First-principles data

With PBEsol+DMFT, we obtain for LaFeC<sub>2</sub> (Cc, No. 9) a largest persistent d-electron local moment in the paramagnet of 0.756 μB, a maximum instantaneous local moment of a d shell of 1.888 μB and a quasiparticle mass enhancement 1/Z of 1.875. Calculations on NbPtSi (Pnma, No. 62) with PBEsol+DMFT yield a largest persistent d-electron local moment in the paramagnet of 0.125 μB, a maximum instantaneous local moment of a d shell of 1.742 μB and a quasiparticle mass enhancement 1/Z of 1.099.